Calculated properties

Task: estimate the ωB97M-V/SMD//B3LYP-D4 result for the first intermediate in the aqueous cleavage of the B-O bond of B(OH)2-OSi(OH)3 (a cluster model of borosilicate glass) by HF (6 further explicit waters, etchant at 1 mol/L, associative path; at this point: adduct).
Answer: B–O(leaving group) Wiberg bond index 0.80, partial charge on the central B from IAO population analysis 0.93 e, q$_{IAO}$(leaving O) -0.91 e and Wiberg bond index of the newly formed B–F bond 0.66